| Compound | Functional | Remark | Interlayer binding energy [meV Å⁻²] | van der Waals gap [angstrom] | Interface dipole barrier [eV] |
|---|---|---|---|---|---|
| vertical SnS₂/W₀.₂₅Mo₀.₇₅Se₂ heterostructure of monolayers | r2SCAN+rVV10 | - | 14.8 | 3.45 | 0.0172 |
| PtO2 on HfSe3 | r2SCAN+rVV10 | - | 17.2 | 3.02 | 0.258 |
| vertical WSTe/PtSTe heterostructure of monolayers | r2SCAN+rVV10 | - | 16.3 | 4.00 | -0.115 |
| vertical MgCl₂/PtSeS heterostructure of monolayers | r2SCAN+rVV10 | - | 10.8 | 3.35 | -0.125 |
| vertical MgCl₂/PdS₂ heterostructure of monolayers | r2SCAN+rVV10 | - | 10.8 | 3.31 | -0.0865 |
| vertical YOBr/In2Se3-down heterostructure of monolayers | r2SCAN+rVV10 | - | 10.7 | 3.51 | -0.0614 |
| vertical HfSSe/W₀.₇₅Mo₀.₂₅Te₂ heterostructure of monolayers | r2SCAN+rVV10 | unreliable, as it has next to no gap | 15.8 | 3.67 | 0.153 |
| vertical ZrS₃/TeO₂ heterostructure of monolayers | r2SCAN+rVV10 | - | 15.4 | 3.09 | -0.0130 |
| vertical SiH/SbI₃ heterostructure of monolayers | r2SCAN+rVV10 | - | 7.11 | 2.90 | 0.0108 |
| vertical BiITe/W₀.₂₅Mo₀.₇₅Te₂ heterostructure of monolayers | r2SCAN+rVV10 | - | 14.1 | 3.78 | 0.0302 |
| vertical CdBr₂/Bi₂Se₃ heterostructure of monolayers | r2SCAN+rVV10 | - | 10.9 | 3.44 | -0.0420 |
| CaFI on PtSe2 | r2SCAN+rVV10 | - | 11.3 | 3.67 | -0.138 |
| vertical SnS/SnS₂ heterostructure of monolayers | r2SCAN+rVV10 | unreliable, as it has next to no gap | 16.0 | 3.31 | -0.250 |
| vertical PtS₂/PtSSe heterostructure of monolayers | r2SCAN+rVV10 | - | 14.9 | 3.39 | 0.102 |
| vertical LaOCl/MgPSe₃ heterostructure of monolayers | r2SCAN+rVV10 | - | 10.6 | 3.55 | -0.0250 |
| vertical WSe₂/HfSSe heterostructure of monolayers | r2SCAN+rVV10 | - | 15.7 | 3.51 | -0.0671 |
| MgPSe3 on ZnPS3 | r2SCAN+rVV10 | - | 12.8 | 3.56 | 0.0111 |
| HfNI on PbBi2Te4 | r2SCAN+rVV10 | - | 14.1 | 3.74 | -0.0925 |
| vertical ScOBr/HfSe₂ heterostructure of monolayers | r2SCAN+rVV10 | - | 10.7 | 3.47 | -0.0624 |
| CaFI on HfSSe | r2SCAN+rVV10 | - | 11.2 | 3.68 | -0.0745 |
| vertical MoSeS/SnS₂ heterostructure of monolayers | r2SCAN+rVV10 | - | 14.8 | 3.38 | 0.0378 |
| vertical W₀.₂₅Mo₀.₇₅Se₂/WSeS heterostructure of monolayers | r2SCAN+rVV10 | - | 17.5 | 3.47 | -0.0246 |
| vertical GaSe/SbI₃ heterostructure of monolayers | r2SCAN+rVV10 | - | 10.3 | 3.70 | 0.00734 |
| vertical SnO/GaS heterostructure of monolayers | r2SCAN+rVV10 | - | 10.6 | 3.84 | 0.0304 |